Computed values

Compound; Case; Functional; d_max(Co-P) within the adsorbate [angstrom]; d_max(F-P) within the adsorbate [angstrom]; Length of the Co–H bond in the adsorbed state [angstrom]
adsorbed CoH(PF3)4 on the Si-terminated (111) surface of CoSi2 at a preadsorbed Si coverage of 6.1 atoms nm⁻²; slab cell with a surface area of 1.49 nm²; rev-vdW-DF2; 2.07; 1.58; 1.50